Calculated properties

formula; space group; case; expt.; functional; result
Hf4ZnC2S; P-6m2; -; -; HSE06; computed band gap 0.0 eV
AgIrS2; R-3m; -; -; HSE06; energy of formation -0.5 eV per atom
Eu2PdCuP2; P-6m2; -; -; r2SCAN; energy of formation -1.1 eV per atom
SrCaAg2Cu2Si4; C222; -; -; PBEsol; energy of formation -0.4 eV per atom
PbNb2O6; C2/m; +3% (001) biaxial strain; -; HSE06; computed band gap 3.8 eV
Cd5HgS5Se; P3m1; -; -; LDA; volume 25 Å³ per atom
PoTeSe4; C2; -; -; r2SCAN+D3(BJ); volume 29 Å³ per atom
LaCu2Al; R-3m; -; -; PBEsol+D3(BJ); "density of states within about 0.2 eV of the Fermi level 0.694 states/eV per atom; mean Fermi velocity 3.800 10⁵ m/s"
V4As2CN; P-3m1; -; -; PBEsol; "density of states within about 0.2 eV of the Fermi level 0.707 states/eV per atom; shear modulus (Hill average) 115.6 GPa; Young's modulus (Hill average) 295.4 GPa; elastic constant C11 343.5 GPa; elastic constant C12 140.1 GPa; elastic constant C13 170.8 GPa"
CuAgB2O4; C2; -; -; MACE-MPA-0+D3(BJ) (machine-learned potential); bulk modulus 71 GPa
RbPtO6Br; P312; -; -; PBEsol; "elastic constant C33 57.13 GPa; elastic constant C44 13.45 GPa; Poisson's ratio (Hill average) 0.297; longitudinal speed of sound in a polycrystal 4.199 km/s; transverse speed of sound in a polycrystal 2.258 km/s; elastic Debye temperature 300.3 K"
Te; P3121; -; band gap 0.34 eV (300 K); HSE06; computed band gap 1.0 eV